DFT results

Compound, Case, Theory, IAO net charge q(Rh) [e], Intrinsic atomic orbital charge on the pyrazole ligand [e], Mean q_IAO per H₂O ligand [e], IAO charge on the most positive H [e]
aqueous [Rh(C3H4N2)(H2O)5]³⁺, "octahedral, singlet, ligand bound by 1 ring N, protonated at ring N; ligand, in any protonation state: pyrazole", ωB97M-V/SMD//B3LYP-D4 with no outer waters, 1.40, 0.36, 0.25, 0.459